| Crystal | Space group | Functional | DOS within ~0.2 eV of E<sub>F</sub> [states/eV per atom] |
|---|---|---|---|
| tungsten vanadium telluride WVTe<sub>4</sub> | Cmm2, no. 35 | vdW-DF | 0.645 |